Calculated properties

Formula	Symmetry	Functional	Result
SrYO(BO3)	Pnma	r²SCAN	effective mass of electrons 0.57 m0
YScPd4Sn2	R-3m	r²SCAN	hyperbolic bandwidth 0.00 eV; absorptive part ε_2 of the interband dielectric function averaged from 800 to 2500 nm 27
C11H11BrN2O2S	P-1	r2SCAN+rVV10	single-crystal elastic constant C45 -2.0 GPa; single-crystal elastic constant C46 0.0 GPa; single-crystal elastic constant C56 1.3 GPa
CaYNi2As2	P-3m1	r²SCAN	Y 4d orbital occupancy per atom 2.1; Ni 3d orbital occupancy per atom 9.0; occupied Ni 3d band center relative to the Fermi level -1.58 eV; As 4s orbital occupancy per atom 1.6; occupied As 4s band center relative to the Fermi level -11.42 eV; As 4p orbital occupancy per atom 4.2
BaCu2In5	Immm	r²SCAN	reflectivity (450 nm) 67 %; reflectivity (550 nm) 71 %; reflectivity (633 nm) 71 %; reflectivity (650 nm) 71 %
YRh4In3	P4/mmm	r²SCAN	EFG V_zz (Y) 0.90 ×10²¹ V/m²; Y-site field-gradient asymmetry parameter 0.00; EFG V_zz (Rh) -2.95 ×10²¹ V/m²; Rh-site field-gradient asymmetry parameter 0.47
Sc2IrCuGa4	Amm2	r²SCAN	shear modulus μ 62.7 GPa; Young's modulus E 161 GPa; Poisson's ratio σ 0.28; density 7.98 g/cm3; B 123 GPa; universal elastic anisotropy (A_U) 0.69
Ca2ZnBiN	P4/mmm	r²SCAN	shear modulus μ 45.7 GPa; Young's modulus E 112 GPa; Poisson's ratio σ 0.22; density 5.94 g/cm3; B 65.2 GPa; universal elastic anisotropy (A_U) 0.45